Calculations on Au$_{\mathrm{i}}$ in rhombohedral MgB$_9$N (#166) with a hydrogen-like model (on r2SCAN's band mass) (remark: a hydrogen-like estimate) yield a defect's donor level by HSE06, below the conduction-band bottom of 0.03 eV and a defect's deepest level by HSE06, from the nearer band edge of 0.03 eV.
With the study of a defect in HSE06 (with r2SCAN's lattice and size correction), we obtain for S on P's site in SrGe(PO4)2 (C2/c) a defect's donor level by HSE06, below the conduction-band bottom of 1.89 eV, a defect's acceptor level by HSE06, above the valence-band top of 4.67 eV and a defect's deepest level by HSE06, from the nearer band edge of 1.89 eV.
With the study of a defect in HSE06 (with r2SCAN's lattice and size correction), we obtain for interstitial O in Mg3HgS4 (P-43m) a defect's donor level by HSE06, below the conduction-band bottom of 2.35 eV, a defect's acceptor level by HSE06, above the valence-band top of 2.41 eV and a defect's deepest level by HSE06, from the nearer band edge of 0.67 eV.
With the study of a defect in HSE06 (with r2SCAN's lattice and size correction), we obtain for Cl$_{\mathrm{Te}}$ in cubic ZnBe$_3$Te$_4$ (#215) a defect's donor level by HSE06, below the conduction-band bottom of 0.88 eV, a defect's acceptor level by HSE06, above the valence-band top of 1.81 eV and a defect's deepest level by HSE06, from the nearer band edge of 0.88 eV.
With the study of a defect in HSE06 (with r2SCAN's lattice and size correction), we obtain for Ti$_{\mathrm{Ca}}$ in wollastonite (monocalcium silicate) (#2) a defect's donor level by HSE06, below the conduction-band bottom of 2.12 eV and a defect's deepest level by HSE06, from the nearer band edge of 2.23 eV.
With the study of a defect in HSE06 (with r2SCAN's lattice and size correction), we obtain for W on Zr's site in Hf7ZrO16 (P-1) a defect's donor level by HSE06, below the conduction-band bottom of 2.34 eV, a defect's acceptor level by HSE06, above the valence-band top of 5.13 eV and a defect's deepest level by HSE06, from the nearer band edge of 2.65 eV.
With the study of a defect in HSE06 (with r2SCAN's lattice and size correction), we obtain for W$_{\mathrm{Ag}}$ in triclinic Ag$_3$Cu$_3$P$_2$S$_8$ (#1) a defect's donor level by HSE06, below the conduction-band bottom of 1.28 eV, a defect's acceptor level by HSE06, above the valence-band top of 1.16 eV and a defect's deepest level by HSE06, from the nearer band edge of 1.16 eV.
Calculations on Si$_{\mathrm{Ga}}$ in gallium(III) arsenide with a hydrogen-like model (on r2SCAN's band mass) (remark: a hydrogen-like estimate) yield a defect's donor level by HSE06, below the conduction-band bottom of 0.01 eV and a defect's deepest level by HSE06, from the nearer band edge of 0.01 eV.
Calculations on N$_{\mathrm{i}}$ in fluorite cerium(IV) oxide with the study of a defect in HSE06 (with r2SCAN's lattice and size correction) yield a defect's donor level by HSE06, below the conduction-band bottom of 0.99 eV, a defect's acceptor level by HSE06, above the valence-band top of 2.52 eV and a defect's deepest level by HSE06, from the nearer band edge of 1.60 eV.
With a hydrogen-like model (on r2SCAN's band mass), we obtain for Zr$_{\mathrm{Ga}}$ in beta-gallia (#12) (remark: a hydrogen-like estimate) a defect's donor level by HSE06, below the conduction-band bottom of 0.03 eV and a defect's deepest level by HSE06, from the nearer band edge of 0.03 eV.
With a hydrogen-like model (on r2SCAN+rVV10's band mass), we obtain for Hf$_{\mathrm{In}}$ in indium(III) arsenide (remark: a hydrogen-like estimate) a defect's donor level by HSE06, below the conduction-band bottom of 0.00 eV and a defect's deepest level by HSE06, from the nearer band edge of 0.00 eV.
Calculations on P$_{\mathrm{Ge}}$ in monoclinic GeSeS (#14) with the study of a defect in HSE06 (with r2SCAN+rVV10's lattice and size correction) yield a defect's donor level by HSE06, below the conduction-band bottom of 0.77 eV, a defect's acceptor level by HSE06, above the valence-band top of 2.07 eV and a defect's deepest level by HSE06, from the nearer band edge of 0.77 eV.
Calculations on a substitutional vanadium impurity at the indium site in orthorhombic SrIn$_2$Te$_2$Se$_2$ (#66) with the study of a defect in HSE06 (with r2SCAN+rVV10's lattice and size correction) yield a defect's donor level by HSE06, below the conduction-band bottom of 1.96 eV, a defect's acceptor level by HSE06, above the valence-band top of 1.59 eV and a defect's deepest level by HSE06, from the nearer band edge of 0.59 eV.
With the study of a defect in HSE06 (with r2SCAN's lattice and size correction), we obtain for V on Sr's site in scheelite SrWO4 (I41/a) a defect's donor level by HSE06, below the conduction-band bottom of 3.02 eV, a defect's acceptor level by HSE06, above the valence-band top of 5.66 eV and a defect's deepest level by HSE06, from the nearer band edge of 3.02 eV.
With the study of a defect in HSE06 (with r2SCAN+rVV10's lattice and size correction), we obtain for Zr$_{\mathrm{Sr}}$ in trigonal Sr$_2$SBr$_2$ (#164) a defect's donor level by HSE06, below the conduction-band bottom of 1.26 eV, a defect's acceptor level by HSE06, above the valence-band top of 4.12 eV and a defect's deepest level by HSE06, from the nearer band edge of 2.19 eV.
Calculations on Ir on Ge's site in In2GeSe4 (C2/m) with a hydrogen-like model (on r2SCAN+rVV10's band mass) (remark: a hydrogen-like estimate) yield a defect's donor level by HSE06, below the conduction-band bottom of 0.00 eV and a defect's deepest level by HSE06, from the nearer band edge of 0.00 eV.
Calculations on Sb$_{\mathrm{Cd}}$ in rhombohedral CdGa$_4$P$_4$S (#160) with the study of a defect in HSE06 (with r2SCAN's lattice and size correction) yield a defect's donor level by HSE06, below the conduction-band bottom of 1.12 eV, a defect's acceptor level by HSE06, above the valence-band top of 1.58 eV and a defect's deepest level by HSE06, from the nearer band edge of 1.12 eV.
Calculations on Ni$_{\mathrm{Mg}}$ in orthorhombic Mg$_2$InSbN$_4$ (#31) with the study of a defect in HSE06 (with r2SCAN's lattice and size correction) yield a defect's donor level by HSE06, below the conduction-band bottom of 1.32 eV and a defect's deepest level by HSE06, from the nearer band edge of 0.95 eV.
Calculations on Cr$_{\mathrm{Zr}}$ in triclinic ordered Hf$_{0.75}$Zr$_{0.25}$O$_2$ (#2) with the study of a defect in HSE06 (with r2SCAN's lattice and size correction) yield a defect's donor level by HSE06, below the conduction-band bottom of 4.76 eV, a defect's acceptor level by HSE06, above the valence-band top of 1.47 eV and a defect's deepest level by HSE06, from the nearer band edge of 1.47 eV.
Calculations on Sn$_{\mathrm{Ga}}$ in triclinic Ga$_{27}$As$_{26}$N (#1) with a hydrogen-like model (on r2SCAN's band mass) (remark: a hydrogen-like estimate) yield a defect's donor level by HSE06, below the conduction-band bottom of 0.01 eV and a defect's deepest level by HSE06, from the nearer band edge of 0.01 eV.
With the study of a defect in HSE06 (with r2SCAN's lattice and size correction), we obtain for Bi$_{\mathrm{Cd}}$ in orthorhombic CdBeSe$_2$ (#33) a defect's donor level by HSE06, below the conduction-band bottom of 0.81 eV, a defect's acceptor level by HSE06, above the valence-band top of 2.24 eV and a defect's deepest level by HSE06, from the nearer band edge of 0.81 eV.
With the study of a defect in HSE06 (with r2SCAN's lattice and size correction), we obtain for Te on Ge's site in Ca2Ge7O16 (P-4b2) a defect's donor level by HSE06, below the conduction-band bottom of 2.71 eV and a defect's deepest level by HSE06, from the nearer band edge of 2.39 eV.
With the study of a defect in HSE06 (with r2SCAN's lattice and size correction), we obtain for Cr$_{\mathrm{Mg}}$ in monoclinic Mg$_6$Se$_5$S (#12) a defect's donor level by HSE06, below the conduction-band bottom of 1.44 eV, a defect's acceptor level by HSE06, above the valence-band top of 2.53 eV and a defect's deepest level by HSE06, from the nearer band edge of 1.33 eV.
With a hydrogen-like model (on r2SCAN's band mass), we obtain for Ga$_{\mathrm{Mg}}$ in cubic ordered Mg$_{0.125}$Zn$_{0.875}$Se (#216) (remark: a hydrogen-like estimate) a defect's donor level by HSE06, below the conduction-band bottom of 0.02 eV and a defect's deepest level by HSE06, from the nearer band edge of 0.02 eV.
Calculations on Cl$_{\mathrm{i}}$ in monoclinic tungstic oxide (#14) with the study of a defect in HSE06 (with r2SCAN's lattice and size correction) yield a defect's donor level by HSE06, below the conduction-band bottom of 0.53 eV, a defect's acceptor level by HSE06, above the valence-band top of 2.55 eV and a defect's deepest level by HSE06, from the nearer band edge of 1.40 eV.
Calculations on Br$_{\mathrm{S}}$ in tetragonal Ga$_2$GeS (#122) with a hydrogen-like model (on r2SCAN's band mass) (remark: a hydrogen-like estimate) yield a defect's donor level by HSE06, below the conduction-band bottom of 0.01 eV and a defect's deepest level by HSE06, from the nearer band edge of 0.01 eV.
With the study of a defect in HSE06 (with r2SCAN's lattice and size correction), we obtain for Cl$_{\mathrm{i}}$ in tetragonal dysprosium orthoniobate (remark: 4f levels left out) a defect's donor level by HSE06, below the conduction-band bottom of 3.53 eV, a defect's acceptor level by HSE06, above the valence-band top of 2.02 eV and a defect's deepest level by HSE06, from the nearer band edge of 2.02 eV.
With the study of a defect in HSE06 (with r2SCAN's lattice and size correction), we obtain for Ge$_{\mathrm{Al}}$ in β-strontium monoaluminate (#173) a defect's donor level by HSE06, below the conduction-band bottom of 1.48 eV, a defect's acceptor level by HSE06, above the valence-band top of 4.36 eV and a defect's deepest level by HSE06, from the nearer band edge of 1.48 eV.
Calculations on Ga on Ca's site in rock-salt CaO (Fm-3m) with the study of a defect in HSE06 (with r2SCAN's lattice and size correction) yield a defect's donor level by HSE06, below the conduction-band bottom of 1.48 eV, a defect's acceptor level by HSE06, above the valence-band top of 3.83 eV and a defect's deepest level by HSE06, from the nearer band edge of 1.48 eV.
With the study of a defect in HSE06 (with r2SCAN's lattice and size correction), we obtain for Pd$_{\mathrm{Ag}}$ in monoclinic Ag$_2$CdSiTeS$_3$ (#8) a defect's donor level by HSE06, below the conduction-band bottom of 1.43 eV, a defect's acceptor level by HSE06, above the valence-band top of 1.09 eV and a defect's deepest level by HSE06, from the nearer band edge of 0.45 eV.
With a hydrogen-like model (on r2SCAN+rVV10's band mass), we obtain for Si on Cd's site in CdInPS (R3m) (remark: a hydrogen-like estimate) a defect's donor level by HSE06, below the conduction-band bottom of 0.01 eV and a defect's deepest level by HSE06, from the nearer band edge of 0.06 eV.
Calculations on Al$_{\mathrm{Mg}}$ in trigonal ordered MgTe$_{0.8}$Se$_{0.2}$ (#156) with a hydrogen-like model (on r2SCAN+rVV10's band mass) (remark: a hydrogen-like estimate) yield a defect's donor level by HSE06, below the conduction-band bottom of 0.09 eV and a defect's deepest level by HSE06, from the nearer band edge of 0.09 eV.